## Ti(OiPr)4 adsorbed on TiN(111), with a full layer of O in the places of the next N, and H on one O in three, molecularly adsorbed at 0.62 per nm²
r2SCAN+rVV10 results
remark: not checked against measurements; an idealized termination
adsorption energy E_ads (negative = exothermic): -2.10 eV